DFT results

formula  symmetry  method  L* value  a*  CIELAB yellow-blue coordinate b*  CIELAB chroma C*
ZrNiAs2  P4/nmm  r²SCAN  81  1  1  1
IrPdP  P4/nmm  r²SCAN  74  6  0.00  6
NaDyPd6O8  Pm-3  r²SCAN  64  12  0.00  12
MnCuZn4  P4/mmm  r²SCAN  81  -1  4  4
Mn2FeNi  P4mm  r²SCAN  81  3  6  6
YTaCo4B4  P4/mmm  r²SCAN  77  2  3  4
Ca3Si4  Immm  r²SCAN  59  3  -12  13
Ti2NiB2  P4/mbm  r²SCAN  77  -3  -1  4
ScTc2Be9  P63/mmc  r²SCAN  80  -1  1  1
Zr3Ir2CuZnGa2  Amm2  r²SCAN  78  2  1  2
Y3PtAl3Ge2  P-62m  r²SCAN  76  0.00  -3  3
BiGaO4  Cmmm  r²SCAN  51  0.00  0.00  0.00